DFT results

## La₂YIn₉ (P4/mmm, tetragonal)
r2SCAN results
La 5d electron count per atom (filled states): 2.5
centre of gravity of the occupied La 5d states with respect to the Fermi energy: -2.10 eV
La 4f electron count per atom (filled states): 0.1
centre of gravity of the occupied La 4f states with respect to the Fermi energy: -1.12 eV
Y 4d electron count per atom (filled states): 2.3
centre of gravity of the occupied Y 4d states with respect to the Fermi energy: -2.06 eV

## CaAgCu₂F₈ (I-4, tetragonal)
r²SCAN+U results
Ag 4d electron count per atom (filled states): 9.3
occupied Ag 4d band centre relative to the VBM: -1.80 eV
Cu 3d electron count per atom (filled states): 9.1
occupied Cu 3d band centre relative to the VBM: -2.77 eV
F 2p electron count per atom (filled states): 5.7
occupied F 2p band centre relative to the VBM: -2.54 eV

## Ni₂₁Ge₂B₆ (Fm-3m, cubic)
r2SCAN results
Ni 3d electron count per atom (filled states): 8.8
centre of gravity of the occupied Ni 3d states with respect to the Fermi energy: -2.26 eV
Ge 4s electron count per atom (filled states): 1.5
centre of gravity of the occupied Ge 4s states with respect to the Fermi energy: -9.79 eV
Ge 4p electron count per atom (filled states): 3.1
centre of gravity of the occupied Ge 4p states with respect to the Fermi energy: -4.68 eV

## Na₃Er₂SbTe₆ (C2/m, monoclinic)
r²SCAN+rVV10 results
Te 5p electron count per atom (filled states): 4.8
occupied Te 5p band centre relative to the VBM: -1.83 eV

## La6Mg23Ge (Fm-3m)
r2SCAN results
La 5d electron count per atom (filled states): 2.8
centre of gravity of the occupied La 5d states with respect to the Fermi energy: -1.23 eV
La 4f electron count per atom (filled states): 0.1
centre of gravity of the occupied La 4f states with respect to the Fermi energy: -0.87 eV
Ge 4s electron count per atom (filled states): 1.4
centre of gravity of the occupied Ge 4s states with respect to the Fermi energy: -7.64 eV

## C₉H₇AgBF₄N₇ (P2₁/m, monoclinic)
r²SCAN+rVV10 results
N 2p electron count per atom (filled states): 3.3
occupied N 2p band centre relative to the VBM: -5.48 eV
H 1s electron count per atom (filled states): 0.7
occupied H 1s band centre relative to the VBM: -7.22 eV
F 2p electron count per atom (filled states): 5.6
occupied F 2p band centre relative to the VBM: -4.96 eV

## V2MnIr (F-43m)
r2SCAN results
V 3d electron count per atom (filled states): 3.9
centre of gravity of the occupied V 3d states with respect to the Fermi energy: -2.08 eV
Mn 3d electron count per atom (filled states): 5.6
centre of gravity of the occupied Mn 3d states with respect to the Fermi energy: -2.86 eV
Ir 5d electron count per atom (filled states): 8.0
centre of gravity of the occupied Ir 5d states with respect to the Fermi energy: -3.76 eV

## CaIrGaAl₃ (Pmma, orthorhombic)
r2SCAN results
Ir 5d electron count per atom (filled states): 8.2
centre of gravity of the occupied Ir 5d states with respect to the Fermi energy: -3.40 eV
Ga 4s electron count per atom (filled states): 1.1
centre of gravity of the occupied Ga 4s states with respect to the Fermi energy: -6.39 eV
Ga 4p electron count per atom (filled states): 2.4
centre of gravity of the occupied Ga 4p states with respect to the Fermi energy: -3.33 eV

## KDyO₂ (R-3m, rhombohedral)
r2SCAN results
K 3p electron count per atom (filled states): 6.0
occupied K 3p band centre relative to the VBM: -12.21 eV
Dy 5d electron count per atom (filled states): 1.3
occupied Dy 5d band centre relative to the VBM: -1.63 eV
O 2p electron count per atom (filled states): 5.0
occupied O 2p band centre relative to the VBM: -1.07 eV

## SrIrZn₂Ga (P4/mmm, tetragonal)
r2SCAN results
Ir 5d electron count per atom (filled states): 8.4
centre of gravity of the occupied Ir 5d states with respect to the Fermi energy: -3.38 eV
Zn 3d electron count per atom (filled states): 10
centre of gravity of the occupied Zn 3d states with respect to the Fermi energy: -7.50 eV
Ga 4s electron count per atom (filled states): 1.5
centre of gravity of the occupied Ga 4s states with respect to the Fermi energy: -6.82 eV

## CaMnSi (P4/nmm)
r²SCAN+rVV10 results
Mn 3d electron count per atom (filled states): 5.6
occupied Mn 3d band centre relative to the VBM: -3.35 eV
Si 3p electron count per atom (filled states): 4.0
occupied Si 3p band centre relative to the VBM: -2.50 eV

## LaScMgGa (F-43m, cubic)
r2SCAN results
La 5d electron count per atom (filled states): 2.9
centre of gravity of the occupied La 5d states with respect to the Fermi energy: -1.74 eV
La 4f electron count per atom (filled states): 0.2
centre of gravity of the occupied La 4f states with respect to the Fermi energy: -0.88 eV
Sc 3d electron count per atom (filled states): 1.7
centre of gravity of the occupied Sc 3d states with respect to the Fermi energy: -1.09 eV

## SmScSi (I4/mmm, tetragonal)
r2SCAN results
Sm 5d electron count per atom (filled states): 2.2
centre of gravity of the occupied Sm 5d states with respect to the Fermi energy: -1.67 eV
Sc 3d electron count per atom (filled states): 1.8
centre of gravity of the occupied Sc 3d states with respect to the Fermi energy: -1.53 eV
Si 3p electron count per atom (filled states): 3.3
centre of gravity of the occupied Si 3p states with respect to the Fermi energy: -2.08 eV

## C₆H₉Br₂IN₂ (P-1, triclinic)
r²SCAN+rVV10 results
C 2p electron count per atom (filled states): 2.8
occupied C 2p band centre relative to the VBM: -5.27 eV
H 1s electron count per atom (filled states): 0.6
occupied H 1s band centre relative to the VBM: -6.25 eV
N 2p electron count per atom (filled states): 3.7
occupied N 2p band centre relative to the VBM: -6.39 eV

## C16H18CuN4O12 (P-1)
r²SCAN+rVV10 results
N 2p electron count per atom (filled states): 3.5
occupied N 2p band centre relative to the VBM: -6.69 eV
H 1s electron count per atom (filled states): 0.5
occupied H 1s band centre relative to the VBM: -7.61 eV
Cu 3d electron count per atom (filled states): 9.2
occupied Cu 3d band centre relative to the VBM: -1.93 eV

## CuSnAsS₄ (Imma, orthorhombic)
r2SCAN results
Cu 3d electron count per atom (filled states): 9.7
occupied Cu 3d band centre relative to the VBM: -1.99 eV
Sn 5s electron count per atom (filled states): 1.2
occupied Sn 5s band centre relative to the VBM: -8.60 eV
Sn 5p electron count per atom (filled states): 2.0
As 4s electron count per atom (filled states): 2.0